DFT results

Compound & Symmetry & Method & Result \\
\hline
intermetallic Ta$_4$NbW$_3$ & No. 47 & r2SCAN & unscreened plasma energy of free electrons 7.09 eV; least unscreened plasma energy over polarisations 6.33 eV; lowest plasmon 23.60 eV; plasmonic quality −ε1/ε2 at 633 nm 0.19; sunlight absorbed by an opaque piece 35 %; daylight through a 10 nm film 28 % \\
potassium yttrium plutonium selenide (K$_3$Y$_2$PuSe$_6$) & No. 12 & r2SCAN+rVV10 shifted to the HSE06 gap & theoretical onset above band gap 0.74 eV; onset of direct absorption at 10 per μm 4.17 eV; direct absorption at 589 nm 0.00 per μm; efficiency of an ideal solar cell 0.5 μm thick by direct absorption 3.1 % \\
thallium silver molybdenum chloride (TlAg$_2$MoCl$_8$) & No. 2 & r2SCAN+U+rVV10 & hole mass (at 13° from a) 6.4 m_e; hole mass (at 13° from c) 6.7 m_e; hole mass (at 3° from the normal to the ac plane) 32 m_e \\
CsCl-type CaHg & Pm-3m & r2SCAN & unscreened plasma energy of free electrons 6.69 eV; lowest plasmon 6.83 eV; plasmonic quality −ε1/ε2 at 633 nm 1.7; sunlight absorbed by an opaque piece 25 %; daylight through a 10 nm film 54 %; mean interband ε2 from 800 to 2500 nm 11 \\
europium bismuth iodide (Eu$_4$BiI$_5$) & No. 12 & r2SCAN+rVV10 & volume 42 Å³/atom \\
intermetallic Ba$_2$MgPd$_4$Ga$_3$ & No. 115 & r2SCAN & plasma frequency 4.52 eV; rms Fermi velocity 5.96 ×10⁵ m/s; resistivity times mean free path 14.9 ×10⁻¹⁶ Ω m²; lowest plasma frequency 3.87 eV; highest plasma frequency 4.81 eV; resistivity times mean free path along best axis 12.8 ×10⁻¹⁶ Ω m² \\
Ca2Pd3O8 & R-3m & r2SCAN & field gradient Vzz (Ca) -3.70 ×10²¹ V/m²; field gradient's asymmetry (Ca) 0.00; quadrupole coupling size (Ca) 3.65 MHz; highest NQR line (Ca) 0.783 MHz \\
YIn$_2$IO$_8$ & No. 65 & HSE06 & theoretical band gap 1.8 eV \\